Simulation summary

trigonal CaRh2O6 in P-31m by DFT-LDA → density of states within about 0.2 eV of the Fermi level 1.062 states/eV per atom, largest spin moment on one atom 0.000 μB
rhombohedral CsK3Pb4O6 in R3 by DFT-LDA → energy of formation -1.5 eV per atom
In3As2N in Cmc21 by HSE06 hybrid DFT → calculated band gap 0.4 eV
rhombohedral KCl3 in R-3m by rSCAN → volume 38 Å³ per atom
trigonal AlSiO3 in P-31m by SevenNet-0 (machine-learned potential) (remark: without LO-TO splitting) → top optical phonon 824 cm⁻¹
monoclinic Si4GeSn3 in P2, uniaxial strain ε = +2.4% along [001] by GFN1-xTB (tight binding) → volume 25 Å³ per atom
tetragonal Fe3Ni4Ga in P4/mmm by optB88-vdW → net moment 1.2 μB per atom
trigonal NiSe2 in P-3m1, under biaxial strain of -1.2% in the (0001) plane by r²SCAN+D3(BJ) → lattice constant a 3.499 Å, lattice constant c 5.039 Å, density 6.735 g/cm³, mean distance to the nearest neighbour 2.368 Å, shortest distance from Ni to its first shell of neighbours 2.368 Å, longest distance from Ni to its first shell of neighbours 2.368 Å [expt.: unstrained NiSe2 (Pa-3): density 6.7948 g/cm³ (300 K)]
trigonal Hg6SeTe5 in P3m1 by r2SCAN meta-GGA → lowest optical phonon at the zone centre (negative if imaginary) 14.58 cm⁻¹
rhombohedral Ge5SSe3Te in R3m by HSE06 hybrid DFT → calculated band gap 0.7 eV
tetragonal Ga2AsBi in I-42d by HSE12s → calculated band gap 0.0 eV
rhombohedral TaW2N3 in R32 by DFT (PBEsol) → density of states within about 0.2 eV of the Fermi level 0.443 states/eV per atom, shear modulus (Hill average) 208.7 GPa, Young's modulus (Hill average) 531.7 GPa, elastic constant C11 677.8 GPa, elastic constant C12 207.1 GPa, elastic constant C13 246.5 GPa
LiLaAg2P2 in P-3m1 by WC (remark: doubtful: the gap is so narrow that the bands may be crossed or inverted) → calculated band gap 0.1 eV
rhombohedral PbSi7 in R3 by GFN1-xTB (tight binding) → density of states within about 0.2 eV of the Fermi level 0.300 states/eV per atom
tetragonal Hf2TaIr in P4/mmm, lattice parameters set to Hf2TaNi values by optB88-vdW → density of states within about 0.2 eV of the Fermi level 0.902 states/eV per atom, mean Fermi velocity 3.471 10⁵ m/s
AlB2-type ScB2 by r2SCAN meta-GGA (remark: without LO-TO splitting) → top optical phonon 754 cm⁻¹
monoclinic CsAuSe3 in C2/c, sheared by +2.4% between the [001] and [010] axes by DFT (PBEsol) (remark: doubtful) → mean electronic relative permittivity 8.642, long-wavelength refractive index (mean over directions) 2.940
trigonal Ca3Ag2 in P-3m1 by PET-MAD-S 1.6 (machine-learned potential) → shear modulus (Hill average) 13.96 GPa, Young's modulus (Hill average) 36.61 GPa, elastic constant C11 48.48 GPa, elastic constant C12 24.58 GPa, elastic constant C13 23.80 GPa, elastic constant C33 49.94 GPa
NbPt2Al3 in P4/mmm by PET-OMAD-S (machine-learned potential) (remark: without LO-TO splitting) → top optical phonon 350 cm⁻¹
trigonal Ti3SSe5 in P3m1 by rVV10 (remark: without LO-TO splitting) → top optical phonon 328 cm⁻¹
L12 FePd3 in Pm-3m, under biaxial strain of +1.5% in the (110) plane by DFT (PBEsol) (remark: without LO-TO splitting) → top optical phonon 228 cm⁻¹
MgZrGa6 in P4/mmm by MACE-MPA-0 (machine-learned potential) → volume 18 Å³ per atom
orthorhombic Cs3RbBr4 in Cmmm by revTPSS (remark: doubtful: it includes the strain energy of another functional's geometry) → energy of formation -1.9 eV per atom
orthorhombic NbZr3C2N2 in Cmmm by PET-OMAD-S (machine-learned potential) → energy of formation -1.4 eV per atom
tetragonal YCoP2 in I-4m2 by TM → volume 16 Å³ per atom
rhombohedral CdGaSbSe in R3m, lattice parameters set to CdGaAsSe values by TASK → calculated band gap 1.5 eV
tetragonal TiCo2Pt in P4/mmm, under biaxial strain of -0.75% in the (001) plane by PBEsol+SOC → density of states within about 0.2 eV of the Fermi level 0.892 states/eV per atom, largest spin moment on one atom 1.074 μB, largest orbital moment on one atom, in size 0.065 μB
Ru2CuAl3 in Cmmm, at 7.5 GPa by r²SCAN+SOC → density of states within about 0.2 eV of the Fermi level 0.283 states/eV per atom
orthorhombic LaAgZn2Al in Imm2 by DFT (PBEsol) → lowest optical phonon at the zone centre (negative if imaginary) 67.82 cm⁻¹
hexagonal Ag3Sn in P63/mmc by DFT (PBEsol) → density of states within about 0.2 eV of the Fermi level 0.267 states/eV per atom
rhombohedral B5PAs3Sb in R3m by DFT (PBEsol) → volume 14 Å³ per atom
monoclinic Ge4S2SeTe in Cm, pressure: 0.5 GPa by HSE06 hybrid DFT → calculated smallest direct gap 0.508 eV